Simulation summary

| Compound | Symmetry | Functional | Result |
|---|---|---|---|
| Al7P2N3Sb2 | R3m | PBEsol | ΔE$_f$ -0.48 eV/atom |
| ScLiSe$_2$ | R3m | HLE17 | calculated E$_g$ (direct) 2.083 eV |
| ordered In$_{0.5}$Al$_{0.5}$Se | I4/mcm | LDA | volume per atom 23.8 Å3/atom |
| AuGeTaO$_5$ | C2/c | r²SCAN+D3(BJ)-ATM | directionally averaged hole effective mass (harmonic mean) 3.640 m₀ |